First-principles data

| formula | symmetry | case | functional | result |
|---|---|---|---|---|
| NiTa2O6 | P42/mnm | In substituting for Ta, 1 in 8 | r²SCAN+rVV10 | substitutional energy 7.4 eV |
| Al₂GaN₂P | P1 | Sn atom occupying an Al lattice site (site 3 of 4), 1 out of 8 | DFT (r2SCAN) | unit cell dimension a 3.420 Å; unit-cell parameter b 5.529 Å; lattice constant c 9.159 Å; average distance from the impurity site to the 3 nearest atoms 2.248 Å; relative change in volume per atom 3.994 % |